Mg₂CdZn₂Te₅(100) surface in I4̄m2, #119, 6.7 Å film | DFT (r2SCAN) | calculated smallest direct gap: 2.127 eV
Al₃P₂As in P4̄m2, #115, neutral Al vacancy (site 2 of 4), 48-atom cell, from the pure elements | DFT (r2SCAN) (remark: doubtful: the cell, or its vacuum, may be too small for this result) | defect formation energy: 4.65 eV